DFT results

## ScRhPtAu [Pmmm]
DFT-r2SCAN results
single-crystal elastic constant C44: 104 GPa
single-crystal elastic constant C55: 107 GPa
single-crystal elastic constant C66: 91.5 GPa

## TaPdPt₂ [Pmmn]
DFT-r2SCAN results
shear elastic modulus: 96.8 GPa
Young's modulus: 259 GPa
Poisson's ratio ν: 0.34
D_calc: 18.2 g/cm³
bulk modulus under hydrostatic loading: 267 GPa
Ranganathan–Ostoja-Starzewski anisotropy index: 0.43

## Fe₄Rh [I4/mmm]
r2SCAN+SOC results
spin part of the magnetisation: 2.31 T
experiment: Fe0.8Rh0.2 (alloy): saturation moment per atom 2.42 μB

## C₁₆H₂₁N₃ [Cc]
r2SCAN+rVV10 results
computed band gap: 3.24 eV

## Sc₂Zn₃Ge₃ [Pmmm]
DFT-r2SCAN results
unscreened free-electron (Drude) plasma energy: 5.65 eV
minimum principal-axis bare plasma energy ħω_p,min: 5.49 eV
energy of the lowest-lying plasmon: 15.71 eV
plasmonic quality factor −ε1/ε2 at 633 nm: 0.29
solar absorptance αs (opaque): 31 %
luminous transmittance T_lum for a 10 nm thin film: 15 %

## Mn₃Pd₄Zn [I4/mmm]
DFT-r2SCAN results
DOS at the Fermi level: 0.14 per eV per atom

## Rb2BaPaS4 [P2/m]
r2SCAN+rVV10 results
site-resolved magnetic moment (Pa): 0.93 μB

## C₇H₆FNS [P1̄]
r2SCAN+rVV10 results
per-atom electron population of the occupied C(2p) states: 2.7
C 2p-band center vs. VBM (occupied states): -5.69 eV
per-atom electron population of the occupied H(1s) states: 0.6
H 1s-band center vs. VBM (occupied states): -7.10 eV
per-atom electron population of the occupied N(2p) states: 3.9
N 2p-band center vs. VBM (occupied states): -6.46 eV

## Rb₄TlNp₃Se₈ [R3̄m], Np-237 Moessbauer spectrometry
r2SCAN+rVV10 results
Np IS vs. NpAl₂: 11 mm/s

## NpIrAl₄Si₂ [P4/mmm]
DFT-r2SCAN results
per-atom electron population of the occupied Al(3p) states: 2.0
band center ε_3p − EF of occupied Al states: -4.31 eV
per-atom electron population of the occupied Si(3p) states: 2.9
band center ε_3p − EF of occupied Si states: -4.03 eV

## CuH10C10P2O2I [C2]
r2SCAN+rVV10 results
mean atoms-in-molecules (AIM) basin volume for Cu: 15.7 Å3
mean atoms-in-molecules (AIM) basin volume for H: 5.9 Å3
mean atoms-in-molecules (AIM) basin volume for C: 12.1 Å3
mean atoms-in-molecules (AIM) basin volume for P: 18.2 Å3
mean atoms-in-molecules (AIM) basin volume for O: 18.2 Å3
mean atoms-in-molecules (AIM) basin volume for I: 45.5 Å3

## ZnSn2O2(PO4)2 [Fdd2]
r2SCAN+SOC results
valence-band spin-splitting energy: 1 meV
spin splitting of the conduction band: 0.00 meV

## AuSnTe₃ [P1̄]
r2SCAN+rVV10 results
electric field gradient Vzz at Sn: -11.0 ×10²¹ V/m²
Sn-site field-gradient asymmetry parameter: 0.40

## YPd₇Au₄ [P1̄]
DFT-r2SCAN results
average QTAIM charge of Y: 1.76 e
average QTAIM charge of Pd: -0.15 e
average QTAIM charge of Au: -0.18 e

## CaPd₃Rh₄O₁₂ [Im3̄]
DFT-r2SCAN results
mean atoms-in-molecules (AIM) basin volume for Ca: 11.2 Å3
mean atoms-in-molecules (AIM) basin volume for Pd: 13.4 Å3
mean atoms-in-molecules (AIM) basin volume for Rh: 10.8 Å3
mean atoms-in-molecules (AIM) basin volume for O: 9.8 Å3

## Cu₄CoBr₆F [Cm]
r2SCAN+U results
heat of formation: -0.55 eV per atom